First-principles data

Formula & Symmetry & Method & Remark & Result \\
\hline
cubic K₄UTa₃O₁₂ & No. 229 & DFT-HSE06 & - & calculated band gap E_g 3.35 eV \\
tetragonal SrPtZn₆ & No. 123 & DFT-r2SCAN & - & Sr 4d contribution to N(E_F) in states per eV per Sr atom 0.86; Pt 5d contribution to N(E_F) in states per eV per Pt atom 0.22; Zn 3d contribution to N(E_F) in states per eV per Zn atom 0.008 \\
tetragonal ScTa₄Mn₅ & No. 123 & DFT-r2SCAN & metallic, and in good metals electrons carry most of the heat & K/μ 1.67; longitudinal elastic wave velocity (v_l) 4.92 km/s; transverse wave speed c_T 2.84 km/s; v_m 3.15 km/s; T_D 378 K; theoretical minimum κ_L 0.96 W/(m K) \\
monoclinic Cs₆Fe₂O₅ & No. 8 & r²SCAN+U+rVV10 & - & number of 5p electrons per cesium atom in filled states 5.9; cesium 5p band centre (filled states only, valence band top at zero) -8.81 eV; number of 3d electrons per iron atom in filled states 6.1; iron 3d band centre (filled states only, valence band top at zero) -3.14 eV; number of 2p electrons per oxygen atom in filled states 5.3; oxygen 2p band centre (filled states only, valence band top at zero) -1.88 eV \\